First-principles data

We ran r²SCAN on trigonal Ag1 Cr1 O6 Pu1 (P-31c) and found that its N(E_F) with SOC is 0.35 per eV per atom. We ran r²SCAN on trigonal Ca2 Ge1 Pd4 Si1 (P-3m1) and found that its E_f is -0.7 eV per atom. When tetragonal Al7 Cu1 Sr2 (P-4m2) is calculated with r²SCAN, the ratio of absorption cross-section to particle volume for a small sphere suspended in water at wavelengths of 400 to 700 nm is 11 μm²/μm³ and the ratio of absorption cross-section to particle volume for a small sphere suspended in water at wavelengths of 700 to 1350 nm is 5.1 μm²/μm³. We ran r2SCAN+rVV10 on monoclinic Se2 W1 (C2/m) and found that its interband contribution to ε_2 at 0.5 eV is 24, its interband contribution to ε_2 at 0.75 eV is 19, its interband contribution to ε_2 at 1 eV is 12, its interband contribution to ε_2 at 1.25 eV is 7.9, its interband contribution to ε_2 at 1.5 eV is 7.5 and its interband contribution to ε_2 at 2 eV is 5.9.